First-principles data

Within DFT-r2SCAN, the Al<sub>Ge</sub> defect in SrAuCuGe<sub>2</sub> (space group I-4m2) (site fraction 1/10) is found to have a N(E) within ~0.4 eV of E<sub>F</sub> of 0.325 states/eV per atom. Within r2SCAN+rVV10, the V<sub>Al</sub> (q = 0) defect (next to 2 Al and 3 Ni) in Y<sub>3</sub>NiAl<sub>3</sub> (space group P-1) (relative to the pure elements, supercell of 28 atoms) is found to have a defect formation energy of 2.31 eV. Within MS0, Ni2Ge (space group P63/mmc) is found to have a N(E) within ~0.4 eV of E<sub>F</sub> of 0.555 states/eV per atom. HfNbSeTe<sub>3</sub> (space group Pm) was studied in rVV10, where its N(E) within ~0.4 eV of E<sub>F</sub> equals 0.540 states/eV per atom. Within r2SCAN+D3(BJ), an ultrathin sheet of H<sub>2</sub>P<sub>2</sub>ZrO<sub>6</sub> (space group P-3) (thickness of 2 layers) is found to have an E<sub>vac</sub> − E<sub>VBM</sub> of 7.10 eV. ordered Hf<sub>2</sub>Pt<sub>2</sub>Al<sub>0.5</sub>In<sub>0.5</sub>Sb (space group I-4) was studied in DFT-r2SCAN, where its electron band mass equals 0.75 m_e. Within DFT-PBEsol, the (110) Hf<sub>4</sub>NO surface (space group P2<sub>1</sub>/c) (9.3 Å thin film) is found to have a N(E) within ~0.2 eV of E<sub>F</sub> of 0.744 states/eV per atom. Within DFT-r2SCAN, the V<sub>Zr</sub> (q = 0) defect in Zr<sub>2</sub>ZnGa<sub>3</sub> (space group R-3m) (relative to the pure elements, supercell of 24 atoms) is found to have a defect formation energy of 2.21 eV. Within DFT-r2SCAN, the P<sub>N</sub> defect in Ta<sub>4</sub>Al<sub>2</sub>CN (space group P-3m1) (site fraction 1/4) is found to have a ΔE<sub>sub</sub> of 2.91 eV. Within r2SCAN+SOC, the Ag<sub>Cu</sub> defect (10-fold site) in Ir<sub>2</sub>Cu<sub>3</sub>Al<sub>5</sub> (space group C2/m) (site fraction 1/12) is found to have a N(E) within ~0.4 eV of E<sub>F</sub> of 0.307 states/eV per atom. Within DFT-HSE06, an ultrathin sheet of Ag<sub>2</sub>HfCl<sub>6</sub> is found to have an electron affinity of 3.81 eV. The (010) surface of BaC2 (space group C2/c) (9.4 Å film) was studied in DFT-PBEsol, where its electron affinity equals 2.04 eV.